First-principles data

| Compound | Case | Functional | Remark | Result |
|---|---|---|---|---|
| clean silicon (001) surface with a 2×1 reconstruction | reaction AsH2C(CH3)3(g) → AsHC(CH3)3* + H* (dissociative adsorption) at the two atoms of one dimer (bare Si and bare Si), periodic surface cell, 2.36 nm² | HSE06-D3(BJ)//r2SCAN+rVV10 | r2SCAN+rVV10 missed its lab check on barriers | activation energy from the adsorbed state 0.62 eV; ΔE_TS with reactants at infinite separation as reference -1.11 eV; energy barrier of the reverse step 1.65 eV |
| α-cristobalite SiO2(101) with 4.9 single silanols per nm² | reaction O-Si(nPr)(OMe)2* + H2O + H2O → O-Si(nPr)(OH)(OMe)* + MeOH + H2O (co-reactant's ligand exchange; following O-H* + Si(nPr)(OMe)3 → O-Si(nPr)(OMe)2* + MeOH; the grafted Si is bonded to one O of the surface), 1.63 nm² cell | r2SCAN+rVV10 | this method missed its lab check on barriers | activation energy from the adsorbed state 1.29 eV; ΔE_TS with reactants at infinite separation as reference 0.05 eV; reverse activation energy from the adsorbed products 1.08 eV; E_a,overall incl. desorption (largest energy increase from any state to a later one) 1.30 eV |